LAK on r2SCAN geometries run on low-density amorphous structure of InGaZnO4 at 4.75 grams per cubic centimetre, In atom (with a share of the trapped electrons; neighbours O at 2.09, 2.18, 2.26 and 2.38 Å; nearest metal In at 2.84 Å; 1.64 Å from the defect) at an O vacancy holding one H (charge -1; as H on metal; the missing O was bonded to 3 In; nearest metals In at 1.6 Å, In at 1.9 Å, In at 2.1 Å, Zn at 3.0 Å and Zn at 3.3 Å) (remark: such values missed their lab check, which had only other elements; a learned potential made the glass; it may ionize in a larger cell; metals trap two of the electrons, and in HSE06 such forms are almost never as stable as charge +1; the sign means little, as η is near 1) finished: C_Q (e²qQ/h) of ¹¹⁵In = 258 MHz, η (EFG) = 0.94